Computed values

| Compound | Symmetry | System | Functional | Result |
|---|---|---|---|---|
| (10-10) wurtzite AlN surface | - | 13.5 Å film | MACE-MPA-0 (machine-learned potential) | surface energy per unit area 2.0 J/m2 |
| triclinic AlGa2As3 | No. 1 | neutral Ga antisite on the Al site (Ga(Al)) (site 1 of 2), 24-atom cell, from the pure elements | PBEsol | defect formation enthalpy ΔHf 0.2 eV |